DFT results

YAgCuIn [F-43m], on the lattice of ScAgCuIn; r2SCAN; density of electronic states g(E) within roughly 0.2 eV on either side of the Fermi level 0.296 states/eV per atom; avg. Fermi velocity vF 7.658 10⁵ m/s; polarization-averaged intraband plasma energy 5.080 eV; orientationally averaged ρλ figure of merit 14.88 10⁻¹⁶ Ω m²
MoN [P6₃/mmc], -0.5% uniaxial strain along [0001]; r2SCAN; density of electronic states g(E) within roughly 0.2 eV on either side of the Fermi level 0.358 states/eV per atom; strain energy Es 0.486 meV per atom; σ (uniaxial, tension positive) -3.182 GPa
VNi2Sn [Fm-3m], on the lattice of NbNi2Sn; LDA; density of electronic states g(E) within roughly 0.2 eV on either side of the Fermi level 1.264 states/eV per atom; avg. Fermi velocity vF 1.869 10⁵ m/s; spin polarisation near the Fermi level 46.33 %; maximum site-projected spin moment 0.546 Bohr magnetons
CoNi5 [P4/mmm], +1.6% uniaxial strain along [110]; mBEEF; density of electronic states g(E) within roughly 0.2 eV on either side of the Fermi level 1.008 states/eV per atom; spin polarisation near the Fermi level -73.96 %; maximum site-projected spin moment 1.955 Bohr magnetons